Compound  Symmetry  Case  Theory  Remark  Calculated electronic band gap [eV]  expt.
CuNi5Zn2  I4/mmm  on the lattice of CuNi5Al2  LDA  -  0.00  -
TlCdCrCl6  P312  -  HSE  -  3.34  -
Ba2Ag2Te2Se  C2/m  -  r²SCAN+D3(BJ)  -  1.55  -
VNiSi  Pnma  +0.75% shear strain between [001] and [100]  GGA-PBEsol  -  0.00  -
Ag2MgSiO4  I-4  -  HSE  -  2.37  -
CaZrPb2O6  F-43m  -  HSE  -  4.18  -
Cd2AlBiO6  R3  on the lattice of Cd2GaBiO6  r²SCAN0  -  2.70  -
K2SnSeTe  P2_1/m  +1.5% uniaxial strain along [010]  r²SCANh  -  1.42  -
ZrTi3B2  P-1  -0.75% biaxial strain in the (100) plane  HSE  -  0.00  -
Ta5Nb  P-3m1  +1.5% uniaxial strain along [0001]  SCAN  -  0.00  -
SnCd4Se4Te  R3m  -  optPBE-vdW  -  0.00  -
PdRu6Sn4  P3m1  at 9 GPa  GGA-PBEsol  -  0.00  -
6R-tantalum(IV) selenide  R3m  at 3 GPa  HSE06+D3(BJ)  -  0.00  TaSe2 (phase not stated) at ambient pressure: band gap = 0 eV (a metal, no gap)
ZrIr2Pt  P4/mmm  -  vdW-DF-cx  -  0.00  -
CH3BrClF  Pnma  -  DD-RSH-CAM  -  6.32  -
NbPtS2TeSe  P1  P1 order with 60% unlike pairs  rev-vdW-DF2  -  0.00  -
ordered Mg0.5Zn0.5Se  Pmc2_1  -  LC-ωPBE  -  7.63  -
HfSn2S6  P-31m  -  GW (G0W0 from r²SCAN)  -  1.74  -
BeCdHgSe3  P3m1  -  GGA-PBEsol  -  0.27  -
NaFeSb2O6  R3  -  HSE  not the ground state  2.95  -
FePd6Ru  P4/mmm  -  GGA-PBEsol  doubtful  0.00  -
rhombohedral Sb2Te3  R-3m  +1.2% shear strain between [11-20] and [1-100]  M06-SX  -  0.52  unstrained Sb2Te3 (rhombohedral, R-3m): band gap = 0.3 eV
CuAgNi2Al2  Amm2  -  HISS  -  0.00  -
Mg2Hg4Se4TeS  Cm  -  HSE  -  0.91  -